First-principles data

We ran r2SCAN on (Ca, Hf)-codoped w-AlN with Ca on 16.7% and Hf on 16.7% of cation sites (stress-free, single Al$_{32}$Ca$_{8}$Hf$_{8}$N$_{48}$ special quasirandom structure, lowest-barrier path found without constraints for polarization reversal in 48 formula units) (remark: not checked against measurements) and found that its ferroelectric switching barrier is 36.7 meV per formula unit.
When ZrO$_{2}$ (polar orthorhombic, Pca2_1) co-doped with Y on 6.25% and Ti on 3.12% of cation sites, with charge-compensating vacancies on 1.56% of the O sublattice (cell relaxed to zero stress, single Zr$_{29}$Y$_{2}$TiO$_{63}$ SQS, all units switched together via the tetragonal structure) is calculated with r2SCAN+rVV10 (remark: not checked against measurements), the ferroelectric switching barrier is 21.0 meV per formula unit, the ΔE(reversed − initial), same dopant site occupancy is 0.0 meV per formula unit and the half the switched polarization along c is 48.0 μC/cm2.
When polar orthorhombic (Pca21) Hf0.5Zr0.5O2 with La on 6.25% of the cation sites and compensating vacancies on 1.56% of the O sites ((001) film at -1% biaxial strain, one quasi-random Hf15Zr15La2O63 cell, lowest unconstrained path found for polarization reversal in 32 formula units) is calculated with PBEsol (remark: not checked against measurements), the ferroelectric switching barrier is 36.1 meV per formula unit.
When ZnO (wurtzite), Mg content 75% of cation sites (stress-free, single Mg$_{36}$Zn$_{12}$O$_{48}$ special quasirandom structure, lowest-barrier path found without constraints for polarization reversal in 48 formula units) is calculated with LDA (remark: not checked against measurements; the path passes a structure below both polar states; its saddle is one of uniform reversal), the ferroelectric switching barrier is 9.4 meV per formula unit.
We ran LDA on AlN (wurtzite), Ga content 50% of cation sites (zero stress, single Al$_{24}$Ga$_{24}$N$_{48}$ SQS, homogeneous polarization switching via the nonpolar h-BN-like phase) (remark: not checked against measurements) and found that its ferroelectric switching barrier is 374.4 meV per formula unit and its ΔE(reversed − initial), same dopant site occupancy is 0.0 meV per formula unit.
When (Ca, Ti)-codoped w-AlN with Ca on 4.17% and Ti on 4.17% of cation sites (stress-free, single Al$_{44}$Ca$_{2}$Ti$_{2}$N$_{48}$ special quasirandom structure, lowest-barrier path found without constraints for polarization reversal in 48 formula units) is calculated with LDA (remark: not checked against measurements), the ferroelectric switching barrier is 81.9 meV per formula unit.
We ran LDA on polar orthorhombic (Pca21) HfO2 with Al on 6.25% of the cation sites, compensating vacancies on 1.56% of the O sites and uncompensated vacancies on 1.56% of the O sites (stress-free, one quasi-random Hf30Al2O62 cell, uniform polarization reversal with oxygen crossing the cation planes, through Pbcm) (remark: not checked against measurements) and found that its ferroelectric switching barrier is 151.9 meV per formula unit, its ΔE(reversed − initial), same dopant site occupancy is 34.6 meV per formula unit and its half the switched polarization along c is 69.6 μC/cm2.
We ran LDA on Sc-substituted wurtzite AlN (16.7% of all cation sites) with substitution limited to every second c-plane cation layer (σ = 0, Al$_{40}$Sc$_{8}$N$_{48}$ cell, uniform +P → layered hexagonal → −P switching) (remark: not checked against measurements) and found that its ferroelectric switching barrier is 120.1 meV per formula unit and its ΔE(reversed − initial), same dopant site occupancy is -0.1 meV per formula unit.
We ran LDA on wurtzite GaN with Ca on 8.33% of the cation sites and Ge on 8.33% of the cation sites (stress-free, one quasi-random Ga40Ca4Ge4N48 cell, lowest unconstrained path found for polarization reversal in 48 formula units) (remark: not checked against measurements) and found that its ferroelectric switching barrier is 94.4 meV per formula unit.
When wurtzite GaN ((0001) film at +3% biaxial strain, lowest unconstrained path found for polarization reversal in 48 formula units) is calculated with PBEsol (remark: not checked against measurements), the ferroelectric switching barrier is 101.2 meV per formula unit.
When AlN (wurtzite), Sc content 20.8% of cation sites (stress-free, single Al$_{38}$Sc$_{10}$N$_{48}$ special quasirandom structure, lowest-barrier path found without constraints for polarization reversal in 48 formula units) is calculated with r2SCAN+rVV10 (remark: not checked against measurements), the ferroelectric switching barrier is 79.3 meV per formula unit.
We ran HSE06 on r2SCAN+rVV10 geometries on polar orthorhombic (Pca21) HfO2 with Al on 12.5% of the cation sites and F on 6.25% of the anion sites (stress-free, one quasi-random Hf28Al4O60F4 cell, lowest unconstrained path found for polarization reversal in 32 formula units) (remark: not checked against measurements; a more distorted form of the stress-free polar phase is lower) and found that its ferroelectric switching barrier is 30.2 meV per formula unit.
When polar orthorhombic (Pca21) ZrO$_{2}$ with Gd on 3.12% of the cation sites and Nb on 3.12% of the cation sites (stress-free cell, one SQS of composition Zr$_{30}$GdNbO$_{64}$, uniform +P to -P reversal, polar ↔ spacer layers) is calculated with r2SCAN (remark: not checked against measurements; another path to the same state is lower), the ferroelectric switching barrier is 71.8 meV per formula unit.
When polar orthorhombic (Pca21) ZrO2 with Sn on 3.12% of the cation sites and uncompensated vacancies on 3.12% of the O sites (stress-free, one quasi-random Zr31SnO62 cell, uniform polarization reversal with the polar and spacer layers swapping roles) is calculated with r2SCAN (remark: not checked against measurements), the ferroelectric switching barrier is 29.4 meV per formula unit, the ΔE(reversed − initial), same dopant site occupancy is -0.1 meV per formula unit and the half the switched polarization along c is 49.0 μC/cm2.
We ran HSE06 on r2SCAN+rVV10 geometries on (Ca, V)-codoped w-AlN with Ca on 4.17% and V on 2.08% of cation sites (zero stress, single Al$_{45}$Ca$_{2}$VN$_{48}$ SQS, homogeneous polarization switching via the nonpolar h-BN-like phase) (remark: not checked against measurements) and found that its ferroelectric switching barrier is 206.0 meV per formula unit.
We ran r2SCAN on Hf$_{0.5}$Zr$_{0.5}$O$_{2}$ (polar orthorhombic, Pca2_1) co-doped with Gd on 6.25% and Sc on 6.25% of cation sites, with charge-compensating vacancies on 3.12% of the O sublattice (stress-free cell, one SQS of composition Hf$_{14}$Zr$_{14}$Gd$_{2}$Sc$_{2}$O$_{62}$, uniform +P to -P reversal, polar ↔ spacer layers) (remark: not checked against measurements; the polar phase is strongly distorted) and found that its ferroelectric switching barrier is 36.4 meV per formula unit, its ΔE(reversed − initial), same dopant site occupancy is 32.5 meV per formula unit and its half the switched polarization along c is 33.7 μC/cm2.
We ran r2SCAN+rVV10 on wurtzite AlN with Y on 4.17% of the cation sites (stress-free, one quasi-random Al46Y2N48 cell, lowest unconstrained path found for polarization reversal in 48 formula units) (remark: not checked against measurements) and found that its ferroelectric switching barrier is 83.3 meV per formula unit.
When polar orthorhombic ZrO$_{2}$ (space group 29) with a cation-site Ge fraction of 6.25% ((111) film with ε$_{xx}$ = ε$_{yy}$ = +2% in the film plane, one Zr$_{30}$Ge$_{2}$O$_{64}$ SQS supercell, all polar units switched together via the tetragonal phase) is calculated with LDA (remark: not checked against measurements; the polar phase is strongly distorted; the tetragonal structure is distorted), the ferroelectric switching barrier is 21.3 meV per formula unit, the ΔE(reversed − initial), same dopant site occupancy is 19.2 meV per formula unit and the half the switched polarization along c is 40.9 μC/cm2.
When Pca2₁ Hf$_{0.5}$Zr$_{0.5}$O$_{2}$ with 12.5% Nd on cation sites, compensated by vacancies on 3.12% of O sites (stress-free, single Hf$_{14}$Zr$_{14}$Nd$_{4}$O$_{62}$ special quasirandom structure, lowest-barrier path found without constraints for polarization reversal in 32 formula units) is calculated with r2SCAN+rVV10 (remark: not checked against measurements), the ferroelectric switching barrier is 62.6 meV per formula unit.
We ran r2SCAN on wurtzite Ga$_{0.75}$Sc$_{0.25}$N doped with O (12.5% of anion sites), charge-compensated by cation vacancies (4.17% of cation sites) (zero stress, single Ga$_{34}$Sc$_{12}$N$_{42}$O$_{6}$ SQS, homogeneous polarization switching via the nonpolar h-BN-like phase) (remark: not checked against measurements) and found that its ferroelectric switching barrier is 247.5 meV per formula unit and its ΔE(reversed − initial), same dopant site occupancy is 7.2 meV per formula unit.
We ran r2SCAN+rVV10 on AlN (wurtzite), Sc content 37.5% of cation sites (zero stress, single Al$_{30}$Sc$_{18}$N$_{48}$ SQS, homogeneous polarization switching via the nonpolar h-BN-like phase) (remark: not checked against measurements; probably an upper bound) and found that its ferroelectric switching barrier is 63.3 meV per formula unit.
When wurtzite Al0.67Sc0.33N with Mg on 8.33% of the cation sites and Hf on 8.33% of the cation sites (stress-free, one quasi-random Al24Sc16Hf4Mg4N48 cell, uniform polarization reversal through the layered hexagonal structure) is calculated with r2SCAN (remark: not checked against measurements), the ferroelectric switching barrier is 33.5 meV per formula unit, the ΔE(reversed − initial), same dopant site occupancy is 4.7 meV per formula unit and the half the switched polarization along c is 92.3 μC/cm2.
We ran r2SCAN+rVV10 on Pca2₁ Hf$_{0.5}$Zr$_{0.5}$O$_{2}$ with 12.5% Bi on cation sites, compensated by vacancies on 3.12% of O sites (stress-free cell, one SQS of composition Hf$_{14}$Zr$_{14}$Bi$_{4}$O$_{62}$, uniform +P to -P reversal, polar ↔ spacer layers) (remark: not checked against measurements) and found that its ferroelectric switching barrier is 33.2 meV per formula unit, its ΔE(reversed − initial), same dopant site occupancy is 24.2 meV per formula unit and its half the switched polarization along c is 39.7 μC/cm2.
When Pca2₁ HfO$_{2}$ with 3.12% Mg on cation sites, compensated by vacancies on 1.56% of O sites ((111) thin film, in-plane biaxial strain +1%, one Hf$_{31}$MgO$_{63}$ quasirandom supercell, homogeneous ferroelectric switching along the polar/spacer layer-exchange path) is calculated with HSE06 on r2SCAN+rVV10 geometries (remark: not checked against measurements; may be too low, as this method's own top may lie elsewhere; another path to the same state is lower), the ferroelectric switching barrier is 43.9 meV per formula unit.